Computed values

harmonic transition-state theory on rev-vdW-DF2 predicts that formation of cyclo[C(C)CHCHCHCHCH]* and H* from cyclo[C(CH)CHCHCHCHCH]* on the Mo(110) facet (remark: this method missed its lab check on barriers) has a log10 of the forward rate constant in s⁻¹ at 200 °C of 8.1, a log10 of the forward rate constant in s⁻¹ at 300 °C of 9.0, a log10 of the forward rate constant in s⁻¹ at 400 °C of 9.7 and a base-10 logarithm of the per-site reverse rate constant in s⁻¹ at 300 °C and unit coverages of 5.9.
harmonic transition-state theory on r²SCAN+rVV10//rev-vdW-DF2 gives the reaction Ru(Me-amd)(CO)* → Ru(Me-amd)* + CO* on Ru(0001) (Me-amd: N,N'-dimethylacetamidinate) (remark: the same calculation in rev-vdW-DF2 missed its lab check on barriers; close to its periodic image, so may depend on the cell's size) a log10 of the forward rate constant in s⁻¹ at 200 °C of 10.0, a log10 of the forward rate constant in s⁻¹ at 300 °C of 10.5, a log10 of the forward rate constant in s⁻¹ at 400 °C of 10.8 and a base-10 logarithm of the per-site reverse rate constant in s⁻¹ at 300 °C and unit coverages of 12.4.